First-principles data

According to BLYP+U, a neutral Cu interstitial (Cuᵢ) in PtNi₃O₆ (R3) (periodic cell with 40 atoms) (remark: doubtful: the moment doesn't fit the electron count, so bands are partly filled on this k-mesh) has a total spin moment per cell of 2.744 Bohr magnetons and a maximum spin magnetic moment on a single atom of 1.698 Bohr magnetons.